Simulation summary

- Ni6CuZn3 in P21/m, (010) surface: RPBE adsorption energy of O by RPBE 0.119 eV, adsorption energy of OOH by RPBE 3.51 eV, adsorption energy of O less that of OOH by RPBE -3.39 eV
- La3 Sn4 in Cmcm, orthorhombic, (010) surface plane: RPBE adsorption energy of O by RPBE -1.724 eV
- Pb4GeTeS4 in R3m, (11-20) surface: RPBE (remark: relaxed again to a volume 10% larger than its try's) adsorption energy of O by RPBE 0.98 eV
- Fe2Co3Ge in P-3m1, (10-14) surface: RPBE adsorption energy of O by RPBE -0.40 eV, adsorption energy of C by RPBE 1.45 eV, adsorption energy of C less that of O by RPBE 1.85 eV
- Ge3 Mn5 in P6_3/mcm, hexagonal, (0001) surface plane, slab: large: RPBE adsorption energy of O by RPBE -0.397 eV
- Y2ThCo in Pnma, (010) surface: RPBE adsorption energy of O by RPBE -3.26 eV, adsorption energy of C by RPBE 1.41 eV, adsorption energy of C less that of O by RPBE 4.671 eV
- C3 Ti2 W2 in C2/m, monoclinic, (31-1) surface plane: RPBE adsorption energy of O by RPBE -0.88 eV, adsorption energy of C by RPBE 0.65 eV, adsorption energy of C less that of O by RPBE 1.529 eV
- Nb3Si2 in P4/mbm, (211) surface: RPBE adsorption energy of O by RPBE -2.05 eV